Task: estimate the GGA-PBEsol result for B6As5N (space group P31m).
Answer: polycrystalline longitudinal elastic wave velocity vl 8.245 km s⁻¹, transverse sound velocity vt of the polycrystalline aggregate 5.257 km s⁻¹ and ΘD (elastic) 749.9 K

Task: estimate the GGA-PBEsol result for Y2AgAu (space group Fm-3m).
Answer: polycrystalline longitudinal elastic wave velocity vl 3.826 km s⁻¹, transverse sound velocity vt of the polycrystalline aggregate 1.918 km s⁻¹ and ΘD (elastic) 226.5 K

Task: estimate the PET-OMAD-S (machine-learned potential) result for K2SCl6 (space group Fm-3m).
Answer: polycrystalline longitudinal elastic wave velocity vl 3.501 km s⁻¹, transverse sound velocity vt of the polycrystalline aggregate 2.062 km s⁻¹ and ΘD (elastic) 233.1 K

Task: estimate the GGA-PBEsol result for CaMgIn2 (space group Fm-3m).
Answer: polycrystalline longitudinal elastic wave velocity vl 3.739 km s⁻¹, transverse sound velocity vt of the polycrystalline aggregate 2.049 km s⁻¹ and ΘD (elastic) 234.2 K